Calculated properties

When yttrium hafnium zirconium nitride (YHfZr2N) (P4/mmm) is calculated with r2SCAN, the resistivity times mean free path, ρλ (along c) is 15.06 10⁻¹⁶ Ω m².
We ran PBEsol on CaMg2PAs (P3m1) and found that its energy of formation is -1.0 eV/atom.
We ran PBEsol on In6PSb5 (C222) (at 1.5 GPa) and found that its volume is 32 Å³/atom.
We ran MACE-MPA-0 (machine-learned potential) on Ti2TaAl3 (Pmmm) and found that its bulk modulus is 146 GPa.